Hf2Al (I4/mcm), (100) surface, 10.1 Å film | PET-OMAD-S (machine-learned potential) | surface energy 2.1 J/m2
ZrAgAl (P63/mmc), (11-20) surface, 9.1 Å film | r2SCAN+rVV10 (remark: doubtful: it includes the strain energy of another functional's geometry) | surface energy 1.8 J/m2
FrCuAs (C2/m), (010) surface plane, 4.1 Å thin film | PET-MAD-S 1.6 (machine-learned potential) | surface energy 0.6 J/m2
NaCrSe2 (R3m), (11-20) surface plane, 3.7 Å thin film | SevenNet-0 (machine-learned potential) | surface energy 0.3 J/m2
Ru2CuAl3 (P4/nmm), (100) surface plane, 10.6 Å thin film | r2SCAN+SOC | surface energy 1.9 J/m2
Tb2Co2Al (Immm), (100) surface, 6.0 Å film | PBEsol | surface energy 1.6 J/m2
IrRh2Pt (P4/mmm), (110) surface plane, 3.8 Å thin film | r2SCAN+SOC | surface energy 2.6 J/m2
Na4UO5 (I4/m), (001) surface plane, 9.2 Å thin film | r2SCAN+rVV10 | surface energy 0.7 J/m2
RuRh2Pt6 (C2/m), (010) surface plane, 3.9 Å thin film | r2SCAN+SOC (remark: doubtful: it includes the strain energy of another functional's geometry) | surface energy 2.3 J/m2
Ti2PdCu2Zn2 (R-3m), (10-11) surface plane, 3.6 Å thin film | PET-OMat-S (machine-learned potential) | surface energy 1.5 J/m2
Ta2Mo5 (R-3m), (10-11) surface plane, 3.8 Å thin film | HSE06 (remark: doubtful: it includes the strain energy of another functional's geometry) | surface energy 3.3 J/m2
IrAl3 (P42/mnm), (100) surface plane, 16.3 Å thin film | HSE06 (remark: doubtful: it includes the strain energy of another functional's geometry) | surface energy 2.1 J/m2
InAlPSb (P3m1), (11-20) surface plane, 8.5 Å thin film | PBEsol | surface energy 0.4 J/m2
AgCu2Al4 (R-3m), (0001) surface plane, 15.3 Å thin film | PBEsol | surface energy 0.9 J/m2
Ga6P2As3Sb (Cm), (010) surface, 6.0 Å film | mBEEF (remark: doubtful: it includes the strain energy of another functional's geometry) | surface energy 0.6 J/m2
YCu3P2 (P-3m1), (11-20) surface plane, 7.9 Å thin film | PBEsol | surface energy 1.1 J/m2
MoAl4 (I4/m), (001) surface, 10.5 Å film | HISS (remark: doubtful: it includes the strain energy of another functional's geometry) | surface energy 2.0 J/m2
BaPbF6 (R-3), (11-20) surface, 3.7 Å film | PBEsol+D3(BJ) (remark: doubtful: it includes the strain energy of another functional's geometry) | surface energy 0.4 J/m2
CoCuAl2 (Fm-3m), (110) surface plane, 10.2 Å thin film | LDA (remark: doubtful: it includes the strain energy of another functional's geometry) | surface energy 1.8 J/m2
LuSn2 (Cmcm), (001) surface plane, 4.3 Å thin film | BEEF-vdW (remark: doubtful: it includes the strain energy of another functional's geometry) | surface energy 0.8 J/m2
SrHN (I4mm), (110) surface plane, 10.6 Å thin film | HSE06 | surface energy 0.2 J/m2
PdNi2Al3 (P4/mmm), (110) surface, 10.3 Å film | MACE-MPA-0 (machine-learned potential) | surface energy 1.4 J/m2
NbPd2 (I4/mmm), (100) surface plane, 5.0 Å thin film | r2SCAN+D3(BJ) | surface energy 2.8 J/m2
LiSnS2 (R-3m), (10-10) surface plane, 5.4 Å thin film | PBEsol | surface energy 0.5 J/m2
Pd4Sn (Fdd2), (100) surface, 7.2 Å film | HISS (remark: doubtful: it includes the strain energy of another functional's geometry) | surface energy 1.1 J/m2
wurtzite MnTe (P63mc), (11-20) surface, 6.6 Å film | LDA (remark: not the ground state; doubtful: it includes the strain energy of another functional's geometry) | surface energy 0.5 J/m2
BaNiAuP (P4/nmm), (101) surface plane, 3.7 Å thin film | GAM (remark: doubtful: it includes the strain energy of another functional's geometry) | surface energy 0.4 J/m2
Nb11W (Immm), (001) surface plane, 14.7 Å thin film | PET-OMat-S (machine-learned potential) | surface energy 2.2 J/m2
Ir3CuZn4 (I4/mmm), (100) surface plane, 8.4 Å thin film | r2SCAN | surface energy 1.8 J/m2
BaCu2Al (P63/mmc), (10-10) surface plane, 3.7 Å thin film | PBEsol | surface energy 1.2 J/m2
VMoC (P3m1), (11-20) surface plane, 5.9 Å thin film | HSE06 (remark: doubtful: it includes the strain energy of another functional's geometry) | surface energy 3.6 J/m2
Sc3Pt3CuGe2 (P-62m), (10-10) surface plane, 22.7 Å thin film | r2SCAN | surface energy 1.8 J/m2